Simulation summary

r2SCAN+rVV10 run on K6Ba6In5AlP12 in P21212 finished: K0 = 34 GPa
r2SCAN+rVV10 run on Cu3In5As2Se6 in I-43m finished: ρ = 5.73 g/cm3, energy above the convex hull of competing phases = 6 meV/atom, atomization energy per atom = 3.48 eV atom⁻¹
r2SCAN run on LiNiAlBr6 in C2 (remark: the magnetic order is undecided) finished: magnetic moment per atom = 0.22 μ_B/atom
BEEF-vdW, on RPBE's structures run on CNTi2(100) surface in Fd-3m finished: ΔE_ads of H* (DFT, BEEF-vdW) = 0.12 eV
r2SCAN run on B8Li3Ta3 in R-3m finished: ρ = 7.11 g/cm3, energy above the convex hull of competing phases = 48 meV/atom, atomization energy per atom = 6.13 eV atom⁻¹, total DOS at the Fermi energy = 0.23 per eV per atom
r2SCAN+rVV10 run on Al2LiRh in Fm-3m finished: ρ = 5.08 g/cm3, energy above the convex hull of competing phases = -26 meV/atom, atomization energy per atom = 4.46 eV atom⁻¹, total DOS at the Fermi energy = 0.35 per eV per atom
r2SCAN run on Ag7MnTiV7O8F32 in P1 finished: rigidity modulus = 11 GPa, Young modulus = 29 GPa
r2SCAN run on Ti12AgC8O8 in R-3m finished: heat of formation = -1.79 eV atom⁻¹
r2SCAN run on Ag8HfNb7O24(2-1-13) surface in R3 finished: surface energy per unit area = 0.94 J/m²
RPBE run on Fe10CoZn in P4/mmm, (001) surface, slab: large finished: H adsorption energy (RPBE) = -0.22 eV, N adsorption energy (RPBE) = -1.06 eV, DFT-RPBE ΔΔE_ads(H − N) = 0.84 eV
r2SCAN run on AsBCaO5 in P2_1/c finished: r2SCAN high-frequency relative permittivity = 3.03
r2SCAN run on MnV in Pm-3m, elements: metals finished: ΔE for the lowest-energy site swap of two unlike atoms = 0.79 eV